isolated Co adatom on Mo(110) whose top layer contains Mn at a fraction of 1/4
functional: GGA-PBEsol
remark: the added element's arrangement is assumed
distance to the nearest Mn atom (at its lowest site): 2.18 Å
height above the clean surface's outermost atom (at its lowest site): 1.45 Å
Bader charge (at its lowest site): -0.34 e
magnitude of its Hirshfeld spin moment (at its lowest site): 1.27 μB